Q: What does DFT-PBEsol give for a neutral Au(Pd) center (site 2 of 2) in Pd₃Au in No. 139 (supercell of 32 atoms, under gold-rich conditions)?
A: The formation energy is -0.2 eV.

Q: What does DFT (r2SCAN) give for a neutral V(Ni) center (site 1 of 2) in Fr₂Ni₃S₄ in No. 69 (36-atom supercell, elemental reference states)?
A: The formation energy is 2.3 eV.

Q: What does PET-OMAD-S (machine-learned potential) give for a neutral V(Sr) center (site 4 of 4) in Sr₇In₃O₂ in No. 10 (24-atom supercell, elemental reference states)?
A: The formation energy is 1.2 eV.

Task: estimate the DFT (r2SCAN) result for a neutral V(Mn) center in Mn₂GeI₆ in No. 162 (27-atom supercell, elemental reference states) (remark: not the ground state; doubtful: it includes the strain energy of another functional's geometry).
Answer: formation energy 3.0 eV

Q: What does SevenNet-0 (machine-learned potential) give for a neutral V(O) center (site 4 of 14) in α-Y₂Si₂O₇ in No. 2 (44-atom supercell, elemental reference states)?
A: The formation energy is 6.2 eV.

Q: What does hybrid DFT (HSE06) give for a neutral In vacancy in In2Ga2PAs3 in Fmm2 (32-atom cell, from the pure elements) (remark: doubtful: it includes the strain energy of another functional's geometry)?
A: The formation energy is 4.2 eV.

Q: What does DFT-PBEsol give for a neutral Cr-on-Fe antisite in Mo2Cr3Fe in R-3m (24-atom cell, from the pure elements)?
A: The formation energy is 0.4 eV.

Q: What does PBEsol+D3(BJ) give for a neutral P(N) center (site 2 of 2) in In₆N₂PAs₃ in No. 1 (24-atom supercell, elemental reference states) (remark: doubtful: it includes the strain energy of another functional's geometry)?
A: The formation energy is -0.7 eV.

Task: estimate the vdW-DF3-opt2 result for a neutral V(Ta) center (site 1 of 2) in Ta₂W₂SSe₇ in No. 156 (48-atom supercell, elemental reference states) (remark: doubtful: it includes the strain energy of another functional's geometry).
Answer: formation energy 3.7 eV

Q: What does DFT-PBEsol give for a neutral Co(Si) center in CeCoSi in No. 129 (24-atom supercell, elemental reference states)?
A: The formation energy is 2.1 eV.

Task: estimate the SevenNet-l3i5 (machine-learned potential) result for a neutral Mn vacancy in MnCoGa2 in P4/mmm (32-atom cell, from the pure elements).
Answer: formation energy 0.3 eV

Task: estimate the DFT-PBEsol result for a neutral Xe interstitial in Cs2MgFeC6N6 in Fm-3m (32-atom cell, from the pure elements).
Answer: formation energy 2.6 eV

Task: estimate the DFT-PBEsol result for a neutral Auᵢ center in Sr₂Au₃Ga₆ in No. 157 (33-atom supercell, elemental reference states).
Answer: formation energy 0.5 eV

Q: What does SevenNet-0 (machine-learned potential) give for a neutral Ag(Cu) center (site 1 of 2) in AgCu₄F₈ in No. 12 (26-atom supercell, elemental reference states)?
A: The formation energy is 0.6 eV.

Q: What does r²SCAN+SOC give for a neutral As(In) center in La₅In₂As in No. 140 (32-atom supercell, elemental reference states) (remark: doubtful: it includes the strain energy of another functional's geometry)?
A: The formation energy is -1.6 eV.

Task: estimate the hybrid DFT (HSE06) result for a neutral Ga vacancy (next to 2 P and 2 Sb) in InGa2P2Sb in Cm (36-atom cell, from the pure elements) (remark: doubtful: it includes the strain energy of another functional's geometry).
Answer: formation energy 3.6 eV

Task: estimate the PET-MAD-S 1.6 (machine-learned potential) result for a neutral Ge-on-Pd antisite in IrPdGe2 in Pmn21 (32-atom cell, from the pure elements).
Answer: formation energy 2.4 eV

Q: What does SevenNet-l3i5 (machine-learned potential) give for a neutral V(O) center (2-fold site) in BaCa₂As₂O₈ in No. 148 (26-atom supercell, elemental reference states)?
A: The formation energy is 2.4 eV.

Q: What does WC give for a neutral Rh(Ti) center in TiRh₇ in No. 225 (supercell of 32 atoms, under titanium-rich conditions) (remark: doubtful: it includes the strain energy of another functional's geometry)?
A: The formation energy is 3.3 eV.

Task: estimate the r²SCAN-L result for a neutral V(Cl) center in AcOCl in No. 129 (24-atom supercell, elemental reference states).
Answer: formation energy 4.6 eV

Q: What does PET-OMat-S (machine-learned potential) give for a neutral V(Ga) center in TiNbGaC in No. 186 (32-atom supercell, elemental reference states)?
A: The formation energy is 2.7 eV.

Task: estimate the DFT (r2SCAN) result for a neutral Cuᵢ center in Y₄Sc₃InN₈ in No. 160 (48-atom supercell, elemental reference states).
Answer: formation energy 4.1 eV

Q: What does hybrid DFT (HSE06) give for a neutral V(P) center (next to 2 B) in Ga₃BNP₃ in No. 38 (32-atom supercell, elemental reference states) (remark: doubtful: it includes the strain energy of another functional's geometry)?
A: The formation energy is 4.2 eV.

Task: estimate the hybrid DFT (HSE06) result for a neutral V(Co) center in D019 Co₃Pt (supercell of 24 atoms, under platinum-rich conditions) (remark: doubtful: it includes the strain energy of another functional's geometry).
Answer: formation energy -0.7 eV

Q: What does DFT (r2SCAN) give for a neutral V(Cu) center (next to 1 Co and 5 Cu) in TaNbCo₂Cu₂ in No. 8 (36-atom supercell, elemental reference states)?
A: The formation energy is 1.4 eV.

Task: estimate the PET-OMat-S (machine-learned potential) result for a neutral vanadium-on-manganese antisite defect in TiV₂Mn in No. 71 (36-atom supercell, elemental reference states).
Answer: formation energy 1.0 eV

Q: What does DFT (LDA) give for a neutral Gaᵢ center in In₅GaP₃As₃ in No. 6 (24-atom supercell, elemental reference states) (remark: doubtful: it includes the strain energy of another functional's geometry)?
A: The formation energy is 1.9 eV.

Task: estimate the N12 result for a neutral C(N) center (site 2 of 3) in Hf₂Zr₄CN₅ in No. 47 (48-atom supercell, elemental reference states) (remark: doubtful: it includes the strain energy of another functional's geometry).
Answer: formation energy 1.3 eV

Task: estimate the hybrid DFT (HSE06) result for a neutral Ga(Rh) center (4-fold site) in Ca₂Rh₃NiGa₄ in No. 115 (30-atom supercell, elemental reference states) (remark: doubtful: it includes the strain energy of another functional's geometry).
Answer: formation energy 1.8 eV

Q: What does DFT (r2SCAN) give for a neutral Cd vacancy in defect chalcopyrite CdAl2S4 in I-4 (35-atom cell, from the pure elements) (remark: doubtful: it includes the strain energy of another functional's geometry)?
A: The formation energy is 4.5 eV.

Task: estimate the hybrid DFT (HSE06) result for a neutral S-on-Se antisite in Al2S2Se in I41md (40-atom cell, from the pure elements).
Answer: formation energy -0.2 eV

Task: estimate the hybrid DFT (HSE06) result for a neutral V(Au) center (10-fold site) in Rb₇Au₅O₂ in No. 71 (28-atom supercell, elemental reference states) (remark: doubtful: it includes the strain energy of another functional's geometry).
Answer: formation energy 1.6 eV